{"formula": "complex of one sulfur vacancy and 2 hydrogen atoms near the interface of amorphous HfO2 on single-layer MoS2", "case": "1.5 Å into the monolayer MoS2 from interface 1", "xc": "HSE06+D3(BJ)", "remark": "one site in one model; the passivant doesn't stay bonded at the defect; a broken-symmetry spin state; its depth differs with its charge; this method missed its lab check", "A_iso(95Mo) of the atom with the highest spin population, q = +1 [MHz]": 41.2}
{"formula": "Mo substituting for Al near the interface of amorphous Al2O3 on single-layer MoS2", "case": "2.0 Å into the amorphous Al2O3 from interface 1, at a site bonded to 4 O", "xc": "HSE06+D3(BJ)", "remark": "one site in one model; this method missed its lab check", "A_iso(95Mo) of the atom with the highest spin population, q = +1 [MHz]": 79.7}